Crystal, Space group, System, Theory, Remark, Result
Mg2PCl, P3m1, "neutral Cl vacancy, 36-atom cell, from the pure elements", LAK, doubtful: it includes the strain energy of another functional's geometry, defect formation enthalpy ΔHf 4.66 eV
BiLiPd2 (110), "Fm-3m, no. 225", 4.6 Å thick layer, DFT (PBEsol), -, work function 3.73 eV
ScAlN2, P3m1, "(11-20) surface, 6.7 Å film", DFT (PBEsol), -, "computed direct gap Eg,dir 2.272 eV"
ordered Ta0.25Nb0.75P, "C2, no. 5", -, DFT (PBE), -, compression modulus 192 GPa